Within r²SCAN+rVV10 shifted to the HSE06 gap, Ag3TaTe2Se2 (Cmm2) is found to have a refractive index at 589 nm (along a) of 3.01, a refractive index at 589 nm (along b) of 2.86 and a refractive index at 589 nm (along c) of 2.87.

Within r2SCAN meta-GGA, ZrNbRh6 (P63/mmc) is found to have a unscreened plasma energy of free electrons of 4.91 eV, a least unscreened plasma energy over polarisations of 4.86 eV, a lowest plasmon of 10.15 eV, a sunlight absorbed by an opaque piece of 37 %, a daylight through a 10 nm film of 12 % and a width of hyperbolic range of 0.00 eV.